Calculated properties

crystal & space group & case & method & remark & static dielectric constant ε_0 & experimental value \\
\hline
KLiTa2O6 & R3 & -0.75% biaxial strain in the (0001) plane & PBEsol & - & 64.8 & - \\
Al2SeS & P-6m2 & - & PBE+D3(BJ) & - & 8.3 & - \\
Al3PAs2 & I-4m2 & +2.25% uniaxial strain along [100], other dimensions held & LDA & - & 11.4 & - \\
wurtzite magnesium telluride & - & (0001) in-plane biaxial strain of -0.5% & PBE & - & 8.0 & unstrained MgTe (β, wurtzite, P63mc): static permittivity = 6.1 \\
Sr2PbSnO6 & I4/m & - & PBE & doubtful & 33.1 & - \\
B3 magnesium oxide & - & - & PBEsol & - & 5.9 & MgO (phase not stated): static permittivity = 9.6 (single crystal, 77 K) \\
trigonal magnesium cadmium zinc sulfide MgCdZn₂S₄ & P3m1 & uniaxially strained by +3% along [0001], zero transverse strain & PBEsol & - & 9.1 & - \\
α-beryllium sulfate & - & - & PBEsol & - & 4.4 & - \\
rock salt barium selenide & Fm3̄m & - & PBEsol & - & 13.6 & static permittivity = 10.7 \\
trigonal BAl₃P₂As₂ & P3m1 & - & PBEsol & doubtful & 11.7 & - \\
tetragonal rubidium potassium chloride RbKCl₂ & P4/mmm & uniaxially strained by -2.4% along [001], zero transverse strain & PBE & - & 8.6 & - \\
Al4Te2SeS & P3m1 & at 1 GPa & PBE+D3(BJ) & doubtful & 10.0 & - \\
cubic rubidium cadmium fluoride & Pm3̄m & (110) in-plane biaxial strain of -2.25% & PBE & - & 15.8 & - \\
trigonal Mg₄SeTe₃ & P3m1 & (0001) in-plane biaxial strain of -0.5% & PBE & - & 8.0 & - \\
InAlPAs & Pmm2 & - & PBEsol & doubtful & 13.1 & - \\
γ-germanium nitride & - & - & PBE & - & 16.4 & Ge3N4 (phase not stated): static permittivity = 6.5 (film) \\